DFT results

WC run on Hg2MgZnSe4 (I-4) finished: formation energy per atom = -0.6 eV atom⁻¹
rVV10 run on 1T-HfSe2 (P-3m1), Mo substituting for Hf, 1 in 9 finished: ΔE_sub = 3.3 eV
PBEsol run on Ti3TaRu3Co (P4mm) finished: DOS near EF (about ±0.4 eV) = 0.592 states/eV per atom, electron spin polarization in an energy window around EF = 11.10 %, largest on-site spin moment = 1.229 μB
LDA run on (100)-oriented Hf8Si surface (I4/mmm, No. 139), 18.6 Å thick film finished: DOS near EF (about ±0.2 eV) = 0.984 states/eV per atom
r2SCAN run on (110)-oriented La8PtAu2 surface (C2/m, No. 12), 10.0 Å thick film finished: surface energy σ = 0.8 J m⁻²
r2SCAN+SOC run on (001)-oriented V11Pt surface (Immm, No. 71), 6.2 Å thick film finished: work function = 4.8 eV
HSE06 run on Mg2GeO4 (magnesium orthogermanate) (I41/amd, No. 141), Mo_Ge defect, sublattice concentration 1/4 finished: calculated widest band gap in the vicinity of the Fermi level = 2.868 eV, calculated energy gap between occupied and unoccupied states = 2.102 eV, total spin magnetic moment of the cell = 2 μB, largest on-site spin moment = 1.627 μB [experiment: Mg2GeO4 (spinel, Fd-3m): optical gap 5.1 eV (film, spectroscopic ellipsometry)]
r2SCAN+SOC run on In3NAsSb (Imm2), C substituting for N, 1 in 5 finished: DOS near EF (about ±0.4 eV) = 0.195 states/eV per atom
PBEsol run on (001)-oriented K2HgCl4 surface (C2/m, No. 12), 20.6 Å thick film finished: electron affinity χ = 3.2 eV
PET-MAD-S 1.6 (machine-learned potential) run on Na4CdAs2 (R-3m, No. 166) finished: average volume per atom = 28 Å³/atom
GAM run on CaCu3Si2Ge2O12 (C2/m, No. 12) (remark: doubtful) finished: hole eff. mass (directional harmonic avg.) = 4.042 m_e
PBEsol run on PdNi4, (100)-cut slab, ≈7-Å-thick layer, film plane {211} in the underlying cubic frame finished: unit-cell edge length a = 2.552 Å, unit-cell parameter b = 6.164 Å, avg. NN distance rNN = 2.397 Å, vertical height h between the lowest and highest atoms = 6.096 Å
r2SCAN run on BaCaPdO3 (C2/c, No. 15) (remark: doubtful: the cell and its end members may not have kept one structure) finished: mixing energy relative to Ba2PdO3 and Ca2PdO3 in the Immm structure = 78.44 meV per atom
optB88-vdW run on Hf3TiZr8N4 (C2/m, No. 12) (remark: doubtful: it includes the strain energy of another functional's geometry) finished: formation energy per atom = -1.1 eV atom⁻¹
r2SCAN run on RbCuC2 (P42/mmc, No. 131), N_C defect, sublattice concentration 1/16 finished: calculated widest band gap in the vicinity of the Fermi level = 1.770 eV, calculated energy gap between occupied and unoccupied states = 0.000 eV
MACE-MPA-0 (machine-learned potential) run on CaPt4Al6 (P-6m2, No. 187), Ge_Al defect (5-fold site), sublattice concentration 1/18 finished: ΔE_sub = 0.9 eV
r2SCAN+D3(BJ) run on TaMoS3Te (Pm, No. 6), As_S defect (site 1 of 6), sublattice concentration 1/12 finished: unit-cell edge length a = 5.816 Å, unit-cell parameter b = 3.314 Å, cell parameter along the c axis = 13.02 Å, mean dopant-site bond length (CN = 3) = 2.519 Å, relative variation of the volume per atom = 0.654 %
PBEsol run on Nb2WRh3Al6 (Cmmm) finished: DOS near EF (about ±0.4 eV) = 0.451 states/eV per atom, arithmetic mean of the Voigt and Reuss shear moduli = 81.72 GPa, isotropic Young's modulus in the Voigt–Reuss–Hill (VRH) scheme = 213.7 GPa, maximum zone-centre vibrational frequency of the computational cell = 379.6 cm^-1, mixing energy relative to NbRhAl2 and WRhAl2 in the P4/mmm structure = -3.934 meV per atom, ν (Hill average) = 0.307
EAM (force field) run on Pt2Co3NiCu6 (Cm) finished: arithmetic mean of the Voigt and Reuss shear moduli = 56.76 GPa, isotropic Young's modulus in the Voigt–Reuss–Hill (VRH) scheme = 153.0 GPa, maximum zone-centre vibrational frequency of the computational cell = 290.1 cm^-1, mixing energy relative to PtNi2Cu3 and PtCo2Cu3 in the Amm2 structure = 0.224 meV per atom, ν (Hill average) = 0.348, vL (polycrystal) = 4.510 km s⁻¹
LDA run on Mg3Ge2 (P43212, No. 96) (remark: doubtful: it includes the strain energy of another functional's geometry) finished: formation energy per atom = -0.1 eV atom⁻¹
HSE06 run on (110)-oriented HfZrRuRh surface (F-43m, No. 216), 4.6 Å thick film finished: calculated E_gap = 0.0 eV
LDA run on (110)-oriented Mg4Au3Ga surface (P4/mmm, No. 123), 11.6 Å thick film finished: work function = 4.3 eV
HISS run on Pb5Se2Te3 (R-3m) finished: calculated E_gap = 1.0 eV
HSE06 run on willemite-type zinc germanate finished: calculated widest band gap in the vicinity of the Fermi level = 4.043 eV, calculated energy gap between occupied and unoccupied states = 4.043 eV [experiment: band gap 4.68 eV]